With r2SCAN meta-GGA, we obtain for CrGe6La2Nb (P-3m1) (remark: doubtful: it includes the strain energy of another functional's geometry) an energy relative to the composition-weighted average of LaCrGe3 and LaNbGe3 in their P63/mmc forms of 45.46 meV atom⁻¹.
With DFT (PBE), we obtain for a (11-20)-oriented BrHg2P surface (R3m) (4.3 Å slab) an IP of 5.83 eV.
Calculations on the (11-20) surface of InAlN2 (P3m1) (9.8 Å film) with PBE0@PBE yield an IP of 6.40 eV.
With r²SCAN+D3(BJ), we obtain for InSb (Pmmn) (remark: doubtful: it includes the strain energy of another functional's geometry) a heat of formation of -0.04 eV per atom. Experimentally, InSb (F-43m) has a formation enthalpy of -30.5 kJ/mol, or -0.158 eV/atom (298.15 K).
With DFT (PBEsol), we obtain for a (10-10)-oriented hexagonal close-packed Ru surface (7.0 Å slab) a density of electronic states g(E) within roughly 0.2 eV on either side of the Fermi level of 1.376 states/eV per atom.
Calculations on In substituting for Sn in SnSi3 (P-4m2) (1 in 8) with SevenNet-0 (machine-learned potential) yield an energy of substitution of 0.38 eV.
With SCAN, we obtain for Ba2O12PbSnSr2Zr2 (P-4m2) (remark: doubtful: it includes the strain energy of another functional's geometry) a heat of formation of -2.93 eV per atom.
With DFT-LDA, we obtain for a (110)-oriented O5Ta2 surface (Cmmm) (3.7 Å slab) an electron affinity of 4.24 eV. In experiments on O5Ta2 (phase not stated), the electron affinity is 3.3 eV.
Calculations on ordered Ga0.6Al0.4As (Cm) with DFT (PBEsol) yield a minimum atomic pair distance r_min of 2.459 Å.
With RPBE+D3, we obtain for a 2D slab of 1T-Se2Sn (thickness of 2 layers) an IP of 6.05 eV.
Calculations on neutral Ti_i in tau-boride B6Co20Ti3 (vs. pure elements, 29 atoms/cell) with MACE-MPA-0 (machine-learned potential) yield an E_form of 0.86 eV.
Calculations on S substituting for N (next to 1 Nb and 5 Ti) in ZrTi3NbN5 (I4mm) (10% S) with DFT (PBEsol) yield a density of electronic states g(E) within roughly 0.4 eV on either side of the Fermi level of 0.419 states/eV per atom.